Calculated properties

Crystal & Symmetry & System & Functional & Remark & Result \\
\hline
clean m-HfO$_2$(-111) & - & one impact of a neutral 50 eV Xe atom, normally incident, aimed 0.80 Å from O at depth 1.2 Å and 1.59 Å from Hf at depth 1.2 Å, substrate temperature 0 K, depths relative to the highest substrate atom, negative above it & r²SCAN molecular dynamics & one trajectory, not a mean & kinetic energy of the projectile (at 45.7 fs) 21.22 eV; kinetic energy of the projectile (at 51.6 fs) 16.64 eV; kinetic energy of the projectile (at 126.6 fs) 1.21 eV; kinetic energy of the projectile (at 252.4 fs) 0.66 eV; kinetic energy of the projectile (at 404.6 fs) 2.90 eV; kinetic energy of the projectile (at 494.6 fs) 3.29 eV \\
Y interstitial in a-SiBCN with 8% H & - & defect charge +3, E$_F$ at mid-gap, mean over cells (lowest-energy site in each) & DFT (r2SCAN) & not checked against measurements; the glass is a bond-switching model; the guest binds to a flaw of the glass in some cells; the glass settled further in some cells & solution energy (against bulk Y) -1.17 eV; solution energy (against a free Y atom) -5.28 eV \\
the reaction MoI4(g) + 6 Si2Cl6(g) → MoSi2(s) + 6 SiCl4(g) + 4 SiCl3I(g) & - & - & CCSD(T) with measured sublimation enthalpies and rev-vdW-DF2's formation energy of the solid & - & reaction enthalpy at 298 K -4.93 eV \\
interstitial C near the interface of nitrided SiO2 on the polar faces of 4H-SiC & - & 5.9 Å into the 4H-SiC from interface 1, the Si face, (0001), of 4H-SiC against nitrided SiO2, bonded to 1 C + 2 Si at charge +2, bonded to 1 C + 3 Si at charge -2 & hybrid DFT (HSE06) & one site in one model; this method missed its lab check & transition level above valence band of 4H-SiC (+2/+1) 0.93 eV; transition level below conduction band of 4H-SiC (+2/+1) 2.20 eV; transition level above valence band of amorphous SiO2 (+2/+1) 3.42 eV; transition level below conduction band of amorphous SiO2 (+2/+1) 4.05 eV; transition level above valence band of 4H-SiC (+1/0) 1.63 eV; transition level below conduction band of 4H-SiC (+1/0) 1.50 eV \\
non-crystalline SiC hydrogenated to 42 at.% H (cell formula Si$_{40}$C$_{44}$H$_{60}$) & - & reaction Si-Si + H2S → Si-SH + H-Si of one molecule with one Si-Si bond, single site chosen for a low-energy TS: bond length 2.4 Å, Si under attack bound to 3 C and 1 Si, departing Si bound to 3 C and 1 Si with angles of 96°, 101° and 118° to that bond & r²SCAN+rVV10 & not checked against measurements; the glass is a bond-switching model & energy of the molecule beside the bond before it reacts (relative to the free gas and the empty glass) -0.29 eV \\
ordinary bond between two As atoms in the near-interface region of Al$_2$O$_3$ on (001)-oriented, As-terminated GaAs & - & 1.0 Å into the GaAs from interface 1, the upper As-terminated (001) face of GaAs against Al2O3, total charge 0, reaction: among the atoms of As-As + HF, a step that breaks As-H and forms As-H & HISS & one path at one site in one model; a more direct path may be much lower; not checked against measurements & forward barrier 1.89 eV; reverse barrier 1.29 eV \\
second transition state in the aqueous cleavage of the Si-Si bond of Si(OH)3-Si(SiH3)(GeH3)2 (a cluster model of SiGe) by HF & - & 3 further explicit waters, etchant at 1 mol/L, associative path; at this point: Si-Si breaks & ωB97M-V/SMD//B3LYP-D4 & - & Si-Si Wiberg bond order (bond to the leaving group) 0.26; intrinsic atomic orbital charge on the central Si 1.90 e; intrinsic atomic orbital charge on the leaving Si -0.45 e \\
a-SiO$_2$ with free OH groups (restructured, HCl uptake of 4.1 molecules nm⁻²) & - & in-plane supercell area: 1.45 nm2 & rev-vdW-DF2//r²SCAN+rVV10 & a rebuilt layer, which a real surface needn't reach; one patch of a glass that a learned potential made & shift of the vacuum level from the unmodified surface (against the potential deep in the slab) 0.56 eV \\
NiCl2(10-14) & - & reaction Ni(CH3COO)2* → Ni vacancy + Ni(CH3COO)2(g) at a top Ni atom (originally bonded to 5 Cl), 1.44 nm² cell & RPBE//r²SCAN+rVV10 & not checked against measurements; a structure isn't fully relaxed; another spin state is close in energy & desorption energy of the etch product 0.19 eV \\
gas-phase ligand exchange Pt(CH3)3Cp + GeH4 → PtH(CH3)2Cp + GeH3CH3 & - & - & transition-state theory with Eckart tunneling on PW6B95-D3(BJ)//ωB97X-D3(BJ) & not checked against measurements; part of the path wasn't followed, so the barrier may be higher & log10 of the rate constant in cm³ molecule⁻¹ s⁻¹ (100 °C, high-pressure limit) -36.1; log10 of the rate constant in cm³ molecule⁻¹ s⁻¹ (200 °C, high-pressure limit) -31.4; log10 of the rate constant in cm³ molecule⁻¹ s⁻¹ (300 °C, high-pressure limit) -28.4; log10 of the rate constant in cm³ molecule⁻¹ s⁻¹ (400 °C, high-pressure limit) -26.2 \\
diamond cubic Si & Fd-3m & bromine substitutional, charge state +2, 1 unpaired electron, free-carrier scattering neglected & HSE06 (partly with r²SCAN force constants) + T-matrix and Boltzmann transport & the same calculation in r2SCAN missed its lab check on dopants that give free carriers; leaves out scattering by the defect's spin or reorientation; from a small supercell, whose images affect the defect strongly; rough, as an atom is too loosely held to be harmonic & threshold defect concentration (lowering the lattice thermal conductivity at 300 K by 10%) 1.6e+18 cm⁻³; threshold defect concentration (lowering the lattice thermal conductivity at 300 K by 50%) 3.6e+19 cm⁻³ \\
non-crystalline In-Zn oxide of metal composition In:Zn = 2:1 & - & O atom (bonded to 4 In; 2.97 Å from the defect) at interstitial H (charge -1; as H on metal; nearest metals In at 1.8 Å, In at 1.9 Å, Zn at 2.6 Å, In at 3.2 Å and Zn at 3.5 Å) & DFT (r2SCAN) & not checked against measurements; a learned potential made the glass; usually not the lowest form at this charge; without the cell's charged background, about 0.2 eV higher per unit of positive charge; with the core hole its sign may differ & initial-state O 1s binding-energy shift (relative to its element's mean in the defect-free film) -0.11 eV; initial-state O 1s binding-energy shift (relative to the same atom without the defect) -0.06 eV \\
InSb (space group F-43m) doped with 9.0×10²⁰ cm⁻³ S occupying 6.25% of the Sb sublattice & - & without spin-orbit coupling, r2SCAN+rVV10 cell size and shape kept as before doping, periodically spaced neutral dopants & TASK on r²SCAN geometries & the same calculation in HSE06 missed its lab check & computed change in the band gap on doping (between the host-like band edges) -0.209 eV \\
amorphous oxide with a metal composition of In:Ga:Zn = 3:2:1 & - & In atom (bonded to 6 O; 3.48 Å from the defect) at interstitial H (charge -1; as a hydroxyl; nearest metals Ga at 2.6 Å, Ga at 2.6 Å, In at 2.6 Å, Ga at 2.6 Å and In at 2.7 Å) & DFT (r2SCAN) & not checked against measurements; a learned potential made the glass; it may ionize in a larger cell; metals trap two of the electrons, and in HSE06 such forms are almost never as stable as charge +1; without the cell's charged background, about 0.2 eV higher per unit of positive charge; with the core hole its sign may differ & initial-state In 1s binding-energy shift (relative to its element's mean in the defect-free film) -0.27 eV; initial-state In 1s binding-energy shift (relative to the same atom without the defect) -0.02 eV \\
(CH₃)₂NNH₂* → N(CH₃)₂* + NH₂* on Ru(0001) precovered with 11.8 F atoms/nm² & - & 1.02 nm² surface supercell & harmonic transition-state theory on rev-vdW-DF2 & this method missed its lab check on clean surfaces' barriers; the barrier may be too high, as the path starts above the reactants' lowest state; may be too fast, as any rise to the separated fragments isn't counted & log10 of the forward rate constant in s⁻¹ (200 °C) -5.3; log10 of the forward rate constant in s⁻¹ (300 °C) -2.2; log10 of the forward rate constant in s⁻¹ (400 °C) -0.1 \\
alpha-Al$_2$O$_3$ & - & yttrium–fluorine complex (Y$_{\mathrm{Al}}$–F$_{\mathrm{O}}$), charge 0, spin 1/2, about C1 symmetry, nucleus: O with 3 Al at 1.77 to 1.91 Å and 1 Y at 2.22 Å, 2.22 Å from the atom with the most spin & r²SCAN on HSE06 geometries & this charge is never the stable one & quadrupole coupling eQVzz/h of ¹⁷O 2.62 MHz; net spin on the atom (in its Voronoi cell) 0.069 electrons \\